Simulation summary

Within DFT (PBEsol), Bi₂SnBa₂ (Cc) is found to have a computed gap between filled and empty levels of 0.000 eV.

Pt(Mg) in magnesium aluminate spinel (1 in 8) was studied in HSE06 hybrid DFT, where its computed gap between filled and empty levels equals 2.022 eV, its net spin moment of the cell equals 2 μB and its largest spin moment on one atom equals 1.423 μB.

Within HISS, Ra substituting for La in a sheet of LaTlI (1 in 8) is found to have a computed gap between filled and empty levels of 0.000 eV.

P substituting for C in Al4CN2O (I-42m) (1 in 5) was studied in HSE06 hybrid DFT, where its computed gap between filled and empty levels equals 0.000 eV.

Sb(Mg) in Zn₂MgS₂Se (Imm2) (1 in 9) was studied in HSE06 hybrid DFT, where its computed gap between filled and empty levels equals 0.994 eV, its net spin moment of the cell equals 1 μB and its largest spin moment on one atom equals 0.285 μB.

Within optB86b-vdW, HgCd₃Se₂Te₂ (Amm2) is found to have a computed gap between filled and empty levels of 0.000 eV.

Within TM, Se(C) (site 4 of 4) in 8H-silicon carbide (12.5% Se) is found to have a computed gap between filled and empty levels of 0.000 eV.

Ga₃In₄Sb₇ (Cm) was studied in r2SCAN meta-GGA, where its computed gap between filled and empty levels equals 0.000 eV.

Re substituting for Sn in α-SnS (1 in 16) was studied in r²SCAN+rVV10, where its computed gap between filled and empty levels equals 0.085 eV.

N(O) (site 3 of 3) in V₂O₅ (vanadium(V) oxide) (P2₁/c) (10% N) was studied in HSE06+D3(BJ), where its computed gap between filled and empty levels equals 1.929 eV, its net spin moment of the cell equals 1 μB and its largest spin moment on one atom equals 0.580 μB.

Bi(Sb) in AuLaSb (P6₃/mmc) (1 in 12) was studied in HSE06 hybrid DFT, where its computed gap between filled and empty levels equals 0.000 eV.

Within rVV10, PtBr₂I₂ (Cmmm) is found to have a computed gap between filled and empty levels of 0.056 eV.